Calculated properties

We ran DFT-HSE06 on NdAc3Fe2Ga2O12 [R32] and found that its ρ is 8.61 g/cm3 and its formation energy ΔE_cp relative to the most competing phases is 24 meV/atom.